Computed values

## tetragonal Ir₂BaGeB (space group #107)
r2SCAN results
unscreened plasma frequency: 2.91 eV
rms band velocity at the Fermi level: 3.38 ×10⁵ m/s
ρ_0λ product: 21.3 ×10⁻¹⁶ Ω m²
lowest Drude plasma frequency: 2.41 eV
largest intraband plasma frequency: 3.71 eV
ρ × λ (best axis): 13.7 ×10⁻¹⁶ Ω m²

## hexagonal NiMoAs₂ (space group #194)
r2SCAN results
ε″ (interband, 3 eV): 15
ε″ (interband, 5 eV): 15

## monoclinic BiAu₂BaP (space group #11)
r2SCAN+rVV10 results
reflection dip wavelength λ_dip: 690 nm
reflectance at the local minimum of the reflection spectrum: 41 %

## monoclinic Np₂AcCs₂O₇ (space group #4)
r2SCAN+U results
closest Np–O contact distance: 1.95 angstrom
closest Ac–O contact distance: 2.60 angstrom
closest Cs–O contact distance: 2.99 angstrom

## cubic Ga₃IrY (space group #221)
r2SCAN results
principal EFG component V_zz at the Y site: 7.66 ×10²¹ V/m²
EFG asymmetry parameter η at the Y site: 0.00

## trigonal BaZrP₂O₈ (space group #147)
r2SCAN results
electron band mass: 3.70 m0

## monoclinic PuBaK₂O₄ (space group #10)
HSE06 results
theoretical band-gap energy: 3.10 eV

## orthorhombic AlAu₂ (space group #36)
r2SCAN results
ratio of absorption cross-section to particle volume for a small sphere suspended in water at wavelengths of 400 to 700 nm: 11 μm²/μm³
ratio of absorption cross-section to particle volume for a small sphere suspended in water at wavelengths of 700 to 1350 nm: 2.4 μm²/μm³

## cubic Rh₅InS₈ (space group #216)
r2SCAN results
unscreened plasma frequency: 0.40 eV
rms band velocity at the Fermi level: 1.21 ×10⁵ m/s
ρ_0λ product: 443 ×10⁻¹⁶ Ω m²
spin polarisation of the current: -100 %

## trigonal Ga₂Zn₂MgY (space group #164)
r2SCAN results
orbital-resolved DOS at E_F for Y 4d (eV⁻¹ per Y atom): 0.63
orbital-resolved DOS at E_F for Zn 3d (eV⁻¹ per Zn atom): 0.011
orbital-resolved DOS at E_F for Ga 4s (eV⁻¹ per Ga atom): 0.013
orbital-resolved DOS at E_F for Ga 4p (eV⁻¹ per Ga atom): 0.35

## HfTaCo2Ir2Zn2 (space group P-4m2)
r2SCAN results
unscreened plasma frequency: 3.69 eV
rms band velocity at the Fermi level: 5.34 ×10⁵ m/s
ρ_0λ product: 20.4 ×10⁻¹⁶ Ω m²
lowest Drude plasma frequency: 3.66 eV
largest intraband plasma frequency: 3.75 eV
ρ × λ (best axis): 20.3 ×10⁻¹⁶ Ω m²

## trigonal FrSbAs₂O₈ (space group #147)
r2SCAN results
effective hole mass parallel to the ab plane: 8.2 m0
hole effective mass along [001]: 2.6 m0

## monoclinic FeAgSi₂O₆ (space group #15)
r2SCAN+U results
elastic constant C11: 206 GPa
elastic constant C12: 97.9 GPa
elastic constant C13: 73.1 GPa
elastic constant C22: 217 GPa
elastic constant C23: 103 GPa
elastic constant C33: 268 GPa

## trigonal Mg₂CeP₂ (space group #164)
r2SCAN results
net magnetic moment μ: 0.00 μ_B/atom

## rhombohedral Li₂NaAsF₆ (space group #146)
r2SCAN results
atomic volume: 11.6 A^3/atom

## monoclinic AlCa₃Si₃ (space group #12)
r2SCAN results
ε″ (interband, 3 eV): 16
ε″ (interband, 5 eV): 6.6

## Fe2Pt8Ga (space group C2/m)
r2SCAN results
closest Fe–Pt contact distance: 2.63 angstrom
closest Pt–Ga contact distance: 2.64 angstrom

## orthorhombic Sn₃Al₃La₂ (space group #47)
r2SCAN results
theoretical band-gap energy: 0.00 eV

## triclinic C₁₀H₁₀Br₂N₂O₃ (space group #2)
HSE06 results
theoretical band-gap energy: 4.13 eV

## CsKWS4 (space group P21/m)
r2SCAN+rVV10 shifted to the HSE06 gap results
long-wavelength refractive index: 2.19
high-frequency dielectric constant: 4.79
refractive index n (λ = 589 nm): 2.36
birefringence in the long-wavelength limit: 0.046
optical birefringence at 589 nm: 0.077
Abbe no.: 7.5

## tetragonal FeBaP (space group #129)
r2SCAN+rVV10 results
average Bader volume of Ba: 40.0 Å3
average Bader volume of Fe: 12.0 Å3
average Bader volume of P: 24.9 Å3

## monoclinic C₂H₉Ag₂N₂S₃Sb (space group #7)
HSE06 results
theoretical smallest direct gap: 3.19 eV
theoretical energy gap including spin-orbit interaction: 3.07 eV
theoretical minimum direct band gap with spin-orbit coupling: 3.13 eV

## Ag2BiZnF8 (space group P2/m)
r2SCAN results
elastic constant C11: 24.2 GPa
elastic constant C12: 41.4 GPa
elastic constant C13: 23.4 GPa
elastic constant C22: 136 GPa
elastic constant C23: 47.8 GPa
elastic constant C33: 91.6 GPa

## MnZr2S4 (space group Cm)
r2SCAN results
J_s: 0.24 T
spin polarization at the Fermi level: -56 %